Simulation summary

crystal & symmetry & system & method & remark & result \\
\hline
GaAlSb2 & Pca21 & (110) surface, 10.6 Å film & r2SCAN & - & electron affinity 4.1 eV \\
cubic ReRb2Cl6 (111) & No. 225 & 5.7 Å film & GW (G0W0@r2SCAN) & not the ground state & calculated band gap 5.0 eV \\
CsRbH2Cl4 & I422 & (100) surface, 3.6 Å film & HSE06 & - & ionization energy 7.8 eV \\
triclinic TaTe4I & No. 2 & 2D sheet, 1 layer & r2SCAN+D3(BJ) & - & cleavage energy 0.3 J/m2 \\